Simulation summary

NH2O⁻ attack on a Si(OSiH3)2(OH)-OSiH3 cluster representing SiO2 with Si–O bond rupture in aqueous medium, explicit solvation by 3 further H2O, 1 mol dm⁻³ etchant, by an associative mechanism by ωB97M-V/SMD//B3LYP-D4 (remark: this method missed its lab check) => electronic energy of the first transition state relative to the separated reactants (Si-O forms and 2 H transfers) -37.9 kJ/mol
solution-phase oxidation by HO2⁻ of the Si–Si linkage in Si(SiH3)F2–SiH3 (a cluster mimicking silicon, with water as solvent), microsolvated by 6 additional H2O, c(etchant) = 1 mol/L, oxidation in multiple steps by ωB97M-V/SMD//B3LYP-D4 (remark: this method missed its lab check; no saddle was found, so a constrained structure stands in for it) => electronic energy of the first transition state relative to the separated reactants (Si-O forms) -28.9 kJ/mol
aqueous cleavage of the Ga-N bond of Ga(OH)2(H2O)-NHGa(OH)2(H2O) (a cluster model of GaN) by NH2OH (by its O), 1 M etchant, 3 more waters treated explicitly, bond from the metal to the incoming group forms first by ωB97M-V/SMD//B3LYP-D4 (remark: this method missed its lab check; includes the metal's uptake of water; the metal may hold too few waters; forms with a further bridge, which can be much lower, were left out) => electronic energy of the first transition state relative to the separated reactants (Ga-O forms) -62.7 kJ/mol
aqueous cleavage of the Si-O bond of Si(OH)2-O in the ring Si(OH)2O(SiH2O)3 (a cluster model of SiO2) by HF, explicit solvation by 3 further H2O, 1 mol dm⁻³ etchant, by an associative mechanism by ωB97M-V/SMD//B3LYP-D4 (remark: this method missed its lab check) => electronic energy of the first transition state relative to the separated reactants (Si-F forms and 3 H transfers) -8.7 kJ/mol, electronic energy of the first intermediate relative to the separated reactants (adduct) -51.4 kJ/mol, electronic energy of the second transition state relative to the separated reactants (H transfer) -38.4 kJ/mol, electronic energy of the second intermediate relative to the separated reactants (adduct) -38.3 kJ/mol, electronic energy of the third transition state relative to the separated reactants (H transfer) -21.6 kJ/mol
cleavage of the Si–H bond in the Si(OSiH3)(SiH3)2–H cluster model of native silicon oxide by HF2⁻ in aqueous solution, explicit solvation by 3 further H2O, 1 mol dm⁻³ etchant, by an associative mechanism by ωB97M-V/SMD//B3LYP-D4 (remark: this method missed its lab check; no saddle was found, so a constrained structure stands in for it) => electronic energy of the first transition state relative to the separated reactants (Si-F forms) -26.4 kJ/mol
SiH2(OH)-SiH3 silicon model cluster with its Si-Si bond oxidized by H2O2 + F⁻ in aqueous solution, stepwise oxidation mechanism, with 3 additional explicit waters, etchant as a preformed complex at 1 M by ωB97M-V/SMD//B3LYP-D4 (remark: this method missed its lab check; the vibrations don't confirm a saddle) => electronic energy of the first transition state relative to the separated reactants (Si-O forms and H transfer) 12.3 kJ/mol
Si-O scission of Si(CH2OH)(OH)2-OSiH3 by H2O aided by H3PO4 in water, modelling a low-k film or a silane-derived monolayer, explicit solvation by 3 further H2O, 1 mol dm⁻³ etchant, by an associative mechanism by ωB97M-V/SMD//B3LYP-D4 (remark: this method missed its lab check; a structure keeps a stray imaginary mode) => electronic energy of the first transition state relative to the separated reactants (Si-O forms and H transfer) -3.8 kJ/mol
Ge-H bond cleavage of cluster Ge(SiH3)3-H (SiGe model) by OH⁻(aq) with N(CH3)4⁺(aq), microsolvated by 3 additional H2O, c(preassociated etchant) = 1 mol/L, direct path without an adduct by ωB97M-V/SMD//B3LYP-D4 (remark: this method missed its lab check; no saddle was found, so a constrained structure stands in for it) => electronic energy of the first transition state relative to the separated reactants (Ge-O forms and Ge-H breaks) 70.9 kJ/mol
wet-etch step in which aqueous H2O2 breaks the Sn-O bond of the SnO2 cluster model Sn(OH)3-OSn(OH)3 while keeping its own O-O bond, 1 M etchant, 3 more waters treated explicitly, bond from the metal to the incoming group forms first by ωB97M-V/SMD//B3LYP-D4 (remark: this method missed its lab check; no saddle was found, so a constrained structure stands in for it; includes the metal's uptake of water; the metal may hold too few waters; forms with a further bridge, which can be much lower, were left out) => electronic energy of the first transition state relative to the separated reactants (Sn-O forms) -134.0 kJ/mol
the aqueous cleavage of the Ge-H bond of GeH3-H by NH2O⁻, 3 further explicit waters, etchant at 1 mol/L, direct path with no adduct by ωB97M-V/SMD//B3LYP-D4 (remark: this method missed its lab check; no saddle was found, so a constrained structure stands in for it) => electronic energy of the first transition state relative to the separated reactants (Ge-O forms and Ge-H breaks) 79.9 kJ/mol